Simulation summary

Cs4F12Fe2KLi [R-3m]; hybrid DFT (HSE06); calculated E_gap: 5.4 eV
BiSbOSe2 [P4/nmm]; r2SCAN+rVV10; mean Bader charge on bismuth atoms: 1.77 e; mean Bader charge on antimony atoms: 1.00 e; mean Bader charge on oxygen atoms: -1.23 e; mean Bader charge on selenium atoms: -0.77 e
Zn2Ga8Sn [Cmmm]; DFT (r2SCAN); mean atomic volume: 20 Å³ per atom
Y2Ag3SbSe6 [C2/m]; DFT (r2SCAN); mh* (∥ b): 0.20 m₀; effective hole mass along a direction tilted 5° from the c axis: 0.25 m₀; m* of holes at 5° from the normal to (100): 3.8 m₀